First-principles data

We ran r2SCAN on a Ga atom (bonded to 5 O at 1.86 to 2.13 Å) in low-density amorphous InGaZnO4 (5.53 g/cm³) (quenched structure 3, no defects) (remark: such values missed their lab check; a learned potential made the glass) and found that its ⁷¹Ga NMR quadrupolar coupling parameter C_Q is 15.8 MHz and its quadrupole asymmetry parameter η is 0.26.